Ta4ZrVN6 (tantalum zirconium vanadium nitride) (P-6, hexagonal) by DFT (LDA) => formation energy -1.60 eV per atom
CsIBr2 (P63/mmc, hexagonal) by rev-vdW-DF2 => formation energy -1.19 eV per atom
Cd4HgTe5 (R3m) by rVV10 (remark: doubtful: it includes the strain energy of another functional's geometry) => formation energy -0.31 eV per atom
VReS3Se (P3m1, trigonal) by rVV10 => formation energy -0.62 eV per atom